crystal, case, theory, "R(Si-Ge) in the transition-state geometry, new bond [Å]", "R(Cl-Si) in the transition-state geometry, new bond [Å]", "R(Si-Cl) in the transition-state geometry, bond broken [Å]", lower bound on the imaginary vibrational wavenumber of the transition state [cm-1]
H-terminated Si(001)-(2×1) except at the reaction site, "reaction SiH2Cl2(g) → SiH2Cl* + Cl* (dissociative adsorption; SiH2Cl goes to the Ge atom and Cl to the Si atom) at the two atoms of one dimer (bare Si and bare Ge), 2.36 nm² simulation cell", r²SCAN+rVV10, 2.87, 2.34, 2.21, 61